{"compound": "NiCu2", "space_group": "Cmcm", "method": "r2SCAN meta-GGA", "bulk modulus [GPa]": 184}
{"compound": "SrMgO4", "space_group": "C2", "method": "r2SCAN meta-GGA", "bulk modulus [GPa]": 105}
{"compound": "CuAl3P2Se2", "space_group": "P-4m2", "method": "r2SCAN meta-GGA", "bulk modulus [GPa]": 81}
{"compound": "Lu4PAsSb2", "space_group": "P2/m", "method": "PET-OMAD-S (machine-learned potential)", "bulk modulus [GPa]": 60}
{"compound": "Fe4CuPd2Ni", "space_group": "P4/mmm", "method": "EAM (force field)", "bulk modulus [GPa]": 142}
{"compound": "Rh3Au5", "space_group": "I-4m2", "method": "PET-OMat-S (machine-learned potential)", "bulk modulus [GPa]": 161}
{"compound": "cubic perovskite CsHgCl3", "method": "DFT (PBEsol)", "bulk modulus [GPa]": 35}
{"compound": "Zr2VMnGe2", "space_group": "P-4m2", "method": "r2SCAN meta-GGA", "remark": "doubtful", "bulk modulus [GPa]": 126}
{"compound": "LaHfPO6", "space_group": "P312", "method": "DFT (PBEsol)", "bulk modulus [GPa]": 163}
{"compound": "TiZnIn2", "space_group": "P4/mmm", "method": "HSE03", "bulk modulus [GPa]": 91}
{"compound": "In5BAs6", "space_group": "Pm", "method": "DFT (PBEsol)", "bulk modulus [GPa]": 61}
{"compound": "Co2PtNiN", "space_group": "P4/mmm", "system": "pressure: 10 GPa", "method": "r2SCAN meta-GGA", "bulk modulus [GPa]": 278}
{"compound": "CdTiTeO6", "space_group": "P-31c", "method": "SevenNet-l3i5 (machine-learned potential)", "bulk modulus [GPa]": 103}
{"compound": "In3S4", "space_group": "Cmmm", "method": "PET-MAD-S 1.6 (machine-learned potential)", "bulk modulus [GPa]": 58}
{"compound": "Ga6AsSb5", "space_group": "Pmm2", "method": "DFT (PBEsol)", "bulk modulus [GPa]": 53}
{"compound": "PuAl2", "space_group": "P6/mmm", "method": "SevenNet-l3i5 (machine-learned potential)", "remark": "not the ground state", "bulk modulus [GPa]": 206}
{"compound": "Pt", "space_group": "R-3m", "method": "PET-OMat-S (machine-learned potential)", "bulk modulus [GPa]": 246, "lab value": "Pt (Fm-3m): bulk modulus 273 GPa (300 K, isothermal, fitted with high-temperature data, X-ray diffraction compression)"}
{"compound": "Pd2Si", "space_group": "Fm-3m", "method": "DFT (PBEsol)", "bulk modulus [GPa]": 183}
{"compound": "Zr4FeNi", "space_group": "I422", "method": "HSE06 hybrid DFT", "bulk modulus [GPa]": 125}
{"compound": "Mg2Cu", "space_group": "Fm-3m", "system": "on the lattice of Mg2Ni", "method": "r2SCAN meta-GGA", "bulk modulus [GPa]": 65}
{"compound": "Rb3SiTe3", "space_group": "C2/m", "method": "DFT (PBEsol)", "bulk modulus [GPa]": 14}
{"compound": "InSe2", "space_group": "P1", "method": "DFT (PBEsol)", "remark": "doubtful: this method may have relaxed the cell to another structure than the given one", "bulk modulus [GPa]": 26}
{"compound": "InGaBi2", "space_group": "Amm2", "method": "MACE-MPA-0 (machine-learned potential)", "bulk modulus [GPa]": 34}
{"compound": "Y4Po3Te", "space_group": "Pm-3m", "method": "optB88-vdW", "bulk modulus [GPa]": 58}